Calculations on a native O interstitial paired with a native O interstitial in monoclinic zirconium oxide (C1 geometry, q = +2) with RPBE at r2SCAN's lattice yield a mean distance from O to 2 O neighbours (for the defect's O with the shorter distance to its nearest O) of 1.512 Å and a bond length O-O (the 2nd shortest at the defect) of 1.491 Å.
Calculations on Cu_Sc substitution at the Σ5 (310)[001] STGB in Cu3Au-type Al3Sc (with 1.89 solute atoms per square nanometre) with PBEsol + Landauer transport (remark: the same calculation in r2SCAN missed its lab check on pure metals' clean boundaries; may not be converged) yield a solute contribution to the specific grain boundary resistance of 0.68 fΩ m², a resistance-area product of 2.44 fΩ m², a ⟨R⟩, average electron reflection probability of 58.7 % and an area-normalised Landauer conductance, G/A of 0.2401 ×10¹⁵ S/m².
Calculations on the gas-phase dissociative ionization e⁻ + ScCl3(OMe2) → ScCl3⁺ + Me2O + 2 e⁻ with r2SCAN-D4//ωB97X-D3(BJ) (remark: not checked against measurements) yield a thermochemical onset at 0 K of 12.12 eV.
With r2SCAN, we obtain for Sn on Ga's site next to a vacancy of O in InGaZnO4 in P2/m (with its cations ordered, on the O site with 1 Ga + 3 In neighbours at a mean 2.15 Å, net spin 0 μB at charge +3 and 1 μB at charge +2, in a metastable form at charge +2) (remark: one charge is never the lowest (negative U); the pair isn't bound at some charges; one vibration describes it poorly; such barriers missed their lab check, and real ones can be far lower) a classical hole-capture energy barrier from the crossing of the configuration-coordinate curves, initial charge +2 of 0.15 eV.
Calculations on tetrakis(dimethylamido)hafnium adsorbed on a full inhibitor layer of 1,2,4-triazole (bound by triazole + NH2* → C2H2N3* + NH3; 3.4 per nm²), less one molecule per cell, on a-Si3N4 with 4.3 NH2/nm² and 4.3 NH/nm² (in-plane cell area 1.16 nm²) with transition-state theory on HSE06-D3(BJ)//r2SCAN+rVV10 (remark: not checked against measurements; one patch of a glass that a learned potential made; the slab has a lower form; with estimated vibrations) yield an activation energy for molecular desorption from the Arrhenius equation at 250 °C of 1.10 eV, a base-10 logarithm of the rate constant for desorption of the intact molecule in s⁻¹ at 150 °C of 9.3 and a base-10 logarithm of the rate constant for desorption of the intact molecule in s⁻¹ at 250 °C of 11.8.
With r2SCAN+rVV10, we obtain for Ruddlesden-Popper Sr4Ti3O10 with 1 Hf for Ti in 2 formula units (stress-free, space group C2/m) (remark: not checked against measurements) an average Sr bond length of 2.698 Å, a minimum bond length around Sr of 2.466 Å, an ECN of Sr of 9.7, a largest deviation of Sr from its ideal lattice site of 0.08 Å, an average Ti bond length of 1.957 Å and a minimum bond length around Ti of 1.935 Å.
Calculations on the reaction MoCl4* → MoCl3* + Cl* (further dissociation; following MoCl5 → MoCl4* + Cl*; the grafted Mo is bonded to one Ru of the surface) on clean Ru(0001) (in-plane supercell area 1.01 nm²) with RPBE//r2SCAN+rVV10 (remark: not checked against measurements; other bonds change too) yield an activation energy for the back reaction of 0.67 eV.
With r2SCAN+rVV10, we obtain for the reaction HF(g) → HF(surface, split or whole) on initially bare rutile TiO2(110), after adsorbing 0.9 HF per nm² (1.15 nm² cell) (remark: not checked against measurements; sensitive to the slab's thickness) an average reaction energy from zero to this coverage of -1.72 eV.
Calculations on the gas-phase dissociative ionization e⁻ + ReOCl3 → ReCl3 + O⁺ + 2 e⁻ with r2SCAN-D4//ωB97X-D3(BJ) (remark: not checked against measurements) yield a thermochemical onset at 0 K of 20.31 eV.
Calculations on a shorted capacitor of polar (Pca21) ZrO2 (001) between N-ended VN(111) electrodes (8 cation planes thick, rock-salt VN strained to fit the film, abrupt single-domain model, polarization counted from cubic fluorite) with r2SCAN+rVV10 (remark: the same calculation in HSE06 missed its lab check; the electrode is strained by up to 5.0%; an electrode reconstructed) yield an electron SBH at the interface on the tail side of the polarization vector of 2.05 eV, an electron barrier height for polarization directed toward the interface of 2.54 eV, a p-type Schottky barrier with polarisation pointing away from the interface of 2.40 eV and a depth of the valence-band maximum below the electrode Fermi level (P toward the interface) of 1.90 eV.
Calculations on interstitial Si in monoclinic HfO2 in P21/c (in the lowest form on its migration path) with HSE06 (remark: not checked against measurements) yield a min eig(P_ij), elastic dipole tensor, q = +4, E_F − E_VBM = 0 (positive for expansion) of 1.6 eV, a median eigenvalue of P_ij for q = +4 and E_F = E_v (positive = lattice expansion) of 13.7 eV and a largest elastic dipole eigenvalue at charge +4, Fermi energy at the valence-band maximum (positive if the lattice expands) of 23.9 eV.
With LDA, we obtain for anatase-phase TiO2 with 1 Ti replaced by Gd and 1 O replaced by F in a cell of 8 formula units (lowest-energy configuration found, zero stress, space group Cm, ideal anatase axes with a ≤ b) (remark: not checked against measurements; includes local shifts around the defects) a mean polar off-centring of titanium along the a axis of 0.021 Å, an average polar displacement of Ti along b of 0.000 Å and an average Ti polar off-centering along c of 0.059 Å.